We ran GGA-PBEsol on Pt2Ti4C2N in P-3m1 and found that its bulk modulus B_0 is 242 GPa.

We ran r²SCAN+rVV10 on Sr4Te3Cl2 (0001) in P-3m1 and found that its semi-local DFT ionization potential (IP) is 5.33 eV and its electron affinity at the semilocal level is 2.92 eV.

We ran r²SCAN+D4 on HfPo2 in P-3m1 and found that its mean atomic volume is 33.8 Å³/atom.

We ran r²SCAN on Ru3Co in P-6m2 and found that its elastic shear modulus is 161 GPa and its elastic modulus is 408 GPa.

When Mo2V2O11 in P21/m is calculated with r²SCAN, the total magnetic moment per atom is 0.00 μ_B/atom.

We ran r²SCAN, against HSE06's band edges on H in an interstitial position in Be3ZnTe4 in P63mc and found that its donor depth below E_c is 1.84 eV, its E_A − E_V is 0.66 eV, its deepest defect transition level, from the nearer of the VBM and CBM is 0.66 eV and its formation energy of interstitial H⁺ with the Fermi level at the valence band maximum is 1.52 eV.

When RuSi15C16 in P3m1 is calculated with r²SCANh, the formation energy is -0.19 eV atom⁻¹.

When As on S's site in RbZn2GaS4 in C2/c is calculated with the study of a defect (r²SCAN, against HSE06's band edges), the defect formation energy E_f (E_F at midgap, most favorable chemical potentials) is 1.06 eV.